{"compound": "Sc2InAlN4", "space_group": "P2/m", "system": "-1% biaxial strain in the (001) plane", "method": "DFT (LDA)", "lowest zone-center optical phonon frequency (negative if imaginary) [cm^-1]": 156.8, "⟨ε∞⟩": 8.407, "long-wavelength index of refraction (isotropic average)": 2.899}
{"compound": "gamma-GaSe", "space_group": "R3m", "system": "ε_biax = +2% in the (0001) plane, all other strains zero", "method": "SevenNet-0+D3(BJ) (machine-learned potential)", "lowest zone-center optical phonon frequency (negative if imaginary) [cm^-1]": 42.70}
{"compound": "GaAl2PAs2", "space_group": "P3m1", "method": "DFT-PBE", "lowest zone-center optical phonon frequency (negative if imaginary) [cm^-1]": 63.49}
{"compound": "Ga4InAs5", "space_group": "R3m", "method": "PET-OMAD-S (machine-learned potential)", "lowest zone-center optical phonon frequency (negative if imaginary) [cm^-1]": 34.66}
{"compound": "Ni2Pt2CoSi4", "space_group": "P3m1", "method": "SevenNet-0 (machine-learned potential)", "lowest zone-center optical phonon frequency (negative if imaginary) [cm^-1]": 45.82}
{"compound": "NiPdSi", "space_group": "F-43m", "system": "on the lattice of PtPdSi", "method": "PET-OMat-S (machine-learned potential)", "lowest zone-center optical phonon frequency (negative if imaginary) [cm^-1]": 159.8}
{"compound": "hcp Zn", "space_group": "P63/mmc", "system": "+0.75% biaxial strain in the (11-20) plane", "method": "SevenNet-l3i5 (machine-learned potential)", "lowest zone-center optical phonon frequency (negative if imaginary) [cm^-1]": 52.55}
{"compound": "ZrRuN2", "space_group": "R-3m", "system": "+2.4% shear strain between [0001] and [1-100]", "method": "DFT (r2SCAN)", "lowest zone-center optical phonon frequency (negative if imaginary) [cm^-1]": 86.19}